ωB97X-D3(BJ) predicts that the gas-phase silylation RhCl(CO)2 + SiHCl3 → Rh(SiCl3)(CO)2 + HCl (remark: an atom bridges the metal and another atom in the product) has a new Rh–Si bond length in the first product of 2.24 Å, a Rh–Si Mayer bond order in the first product (new bond) of 0.88 and a Hirshfeld atomic charge of rhodium in product 1 of 0.06 e.